{"formula": "TS for the abstraction ScCl3 + GeH3 → ScCl2 + GeH3Cl in the gas phase", "case": "doublet path", "xc": "ωB97X-D3(BJ)", "Sc-Cl distance (breaking bond) [Å]": 2.50, "Mayer bond order (MBO) of the Sc–Cl bond being broken": 0.48, "forming Ge–Cl bond length [Å]": 2.29, "Mayer bond order of the developing germanium–chlorine bond": 0.67}